[r²SCAN] 4H-SiC, gallium–oxygen defect pair (Ga_Si–O_C), 4H polytype, charge -1, C1 symmetry, atom: the defect's O, with 2 Si and 1 Ga as neighbours (remark: the structure may be metastable in r2SCAN): Einstein frequency along the stiffest axis (all other atoms fixed) = 770 1/cm, middle principal Einstein frequency of the atom with the rest of the lattice held fixed = 381 1/cm, ν̃_E (softest axis, all other atoms fixed) = 310 1/cm
[r²SCAN] low quartz (SiO2), beryllium replacing silicon (Be_Si), charge -2, C2 symmetry, atom: the defect's Be, with 4 O as neighbours: Einstein frequency along the stiffest axis (all other atoms fixed) = 694 1/cm, middle principal Einstein frequency of the atom with the rest of the lattice held fixed = 654 1/cm, ν̃_E (softest axis, all other atoms fixed) = 646 1/cm
[r²SCAN] monoclinic HfO2 (P21/c, no. 14), nitrogen–hydrogen defect pair (N_O–H_i), charge 0, at a 3-fold site of O, C1 symmetry, atom: the defect's N, with 1 H, 3 Hf and 2 O as neighbours: Einstein frequency along the stiffest axis (all other atoms fixed) = 904 1/cm, middle principal Einstein frequency of the atom with the rest of the lattice held fixed = 737 1/cm, ν̃_E (softest axis, all other atoms fixed) = 544 1/cm
[r²SCAN] diamond cubic Si (Fd-3m), C on Si's site next to interstitial F, charge -1, Cs but nearly C2v symmetry, atom: the defect's F, with 2 Si as neighbours: Einstein frequency along the stiffest axis (all other atoms fixed) = 332 1/cm, middle principal Einstein frequency of the atom with the rest of the lattice held fixed = 254 1/cm, ν̃_E (softest axis, all other atoms fixed) = 251 1/cm